With HISS, we obtain for Hg_Si in α-quartz SiO₂ [P3₂21] (net spin 1 μB at charge -1 and 0 μB at charge -2, in a metastable form at charge -1) (remark: such values missed their lab check) a vertical emission energy for radiative capture of an electron by the defect in charge state -1 of 3.54 eV, a vertical optical transition energy for electron ionization at q = -2 of 5.85 eV, a photon energy of vertical emission on hole capture at charge -2, if radiative of 3.12 eV and an optical ionization energy (vertical) for hole detrapping from charge -1 of 5.44 eV. Calculations on the reaction Mo(CH2CHCH2)Cp(CO)2* → Mo(CH2CHCH)Cp(CO)2* + H* on Mo(110) precovered with 1.7 (Cp) per nm² (1.75 nm² cell) with harmonic transition-state theory on rev-vdW-DF2 (remark: this method missed its lab check on clean surfaces' barriers; an adsorbed state may be short-lived; no saddle, as the path falls straight to the products; may be too fast, as any rise to the separated fragments isn't counted) yield a log10 kf(200 °C) in s⁻¹ of 12.4, a log10 kf(300 °C) in s⁻¹ of 12.6 and a log10 kf(400 °C) in s⁻¹ of 12.8.